We ran HSE06-D3(BJ)//r²SCAN+rVV10 on the reaction N-H* + [Cu(iPr-amd)]2 → N-Cu2(iPr-amd)* + HiPr-amd (first ligand exchange; iPr-amd = N,N'-diisopropylacetamidinato) on β-phase Si$_3$N$_4$(0001) at coverages of 6.0 NH$_2$ nm⁻² and 6.0 NH nm⁻² (slab area 1.50 nm² per cell) and found that its calculated pre-reaction bandgap of the thin slab with surface states included is 4.14 eV, its highest occupied orbital energy E$_{HOMO}$ of the unreacted slab (vacuum level at zero) is -4.87 eV, its energy of the slab's lowest unoccupied state relative to the vacuum level before reaction is -0.73 eV, its calculated band gap of the thin slab after the reaction step (surface states included, any gas-phase product removed) is 3.64 eV, its slab HOMO energy vs. vacuum after reaction (any gas-phase product removed) is -4.38 eV and its E$_{LUMO}$ of the reacted slab vs. vacuum (any gas-phase product removed) is -0.74 eV.
We ran HSE06-D3(BJ)//r²SCAN+rVV10 on the etch step (*Si)(*SiH)2SiI + HI(g) → (*SiH)2SiI2 + *SiH (HI breaking the Si-Si back bond) on Si(110), with one H on each top Si atom (1.25 nm² cell) (remark: its k-points omit Γ, so the gap may be too wide) and found that its calculated pre-reaction bandgap of the thin slab with surface states is 2.50 eV, its slab valence band maximum (VBM) including surface states, relative to vacuum, before reaction is -5.71 eV, its slab LUMO energy vs. vacuum before the reaction step is -3.20 eV, its calculated electronic band gap of the thin slab in the transition structure, with surface states included is 1.40 eV and its calculated electronic gap of the thin slab model with surface-bound products, counting surface states is 2.52 eV.
We ran HSE06-D3(BJ)//r²SCAN+rVV10 on the reaction Mg-O-H* + Zr(NMe2)4 → Mg-O-Zr(NMe2)3* + HNMe2 (next cycle's ligand exchange; following O-H* + MgCp2 → O-Mg(C5H5)* + CpH and then O-Mg(C5H5)* + H2O → O-Mg(OH)* + CpH; the grafted Mg is bonded to two O and one OH of the surface) on α-cristobalite SiO$_2$(101) slab with 4.9 single Si–OH groups per square nanometer of surface (slab area 1.63 nm² per cell) (remark: the starting surface has a lower form) and found that its calculated pre-reaction bandgap of the thin slab with surface states included is 6.67 eV, its highest occupied orbital energy E$_{HOMO}$ of the unreacted slab (vacuum level at zero) is -8.13 eV, its energy of the slab's lowest unoccupied state relative to the vacuum level before reaction is -1.46 eV, its calculated thin-slab band gap with surface states for the activated complex is 4.37 eV, its calculated band gap of the thin slab after the reaction step (surface states included, any gas-phase product removed) is 4.84 eV and its slab HOMO energy vs. vacuum after reaction (any gas-phase product removed) is -5.70 eV.
We ran HSE06-D3(BJ)//r²SCAN+rVV10 on the etch step (*Ge)Ge(OH)3 + HF(g) → *GeH + GeF(OH)3(g) (HF breaking the last Ge-Ge back bond) on slab of Ge(111) whose top-layer atoms are each capped with one H (supercell cross-section 1.25 nm²) (remark: its k-points omit Γ, so the gap may be too wide) and found that its calculated pre-reaction bandgap of the thin slab with surface states is 1.82 eV, its slab valence band maximum (VBM) including surface states, relative to vacuum, before reaction is -5.00 eV, its slab LUMO energy vs. vacuum before the reaction step is -3.18 eV, its calculated electronic band gap of the thin slab in the transition structure, with surface states included is 1.83 eV, its calculated band gap E$_g$ of the thin slab after reaction (surface states included, any gas-phase product removed) is 1.82 eV and its slab HOMO energy vs. vacuum after reaction, with any gas-phase product removed is -4.87 eV.
When the etch step (*GeH)(*Si)2SiH + F2(g) → (*GeH)(*Si)SiHF + *SiF (F2 breaking the Si-Si back bond) on Si$_{0.5}$Ge$_{0.5}$(100)-(2×1):H (one H per dimer atom) (silicon atom with starting bonds of 1.49 Å to hydrogen, 2.35 and 2.36 Å to silicon and 2.46 Å to germanium, losing the 2.36 Å bond, 1.22 nm² simulation cell) is calculated with HSE06-D3(BJ)//r²SCAN+rVV10 (remark: its k-points omit Γ, so the gap may be too wide; one random arrangement of the alloy), the calculated pre-reaction bandgap of the thin slab with surface states is 2.07 eV, the slab valence band maximum (VBM) including surface states, relative to vacuum, before reaction is -5.26 eV, the slab LUMO energy vs. vacuum before the reaction step is -3.19 eV, the calculated band gap E$_g$ of the thin slab after reaction (surface states included, any gas-phase product removed) is 2.13 eV, the slab HOMO energy vs. vacuum after reaction, with any gas-phase product removed is -5.54 eV and the slab LUMO energy vs. vacuum after reaction, with any gas-phase product removed is -3.41 eV.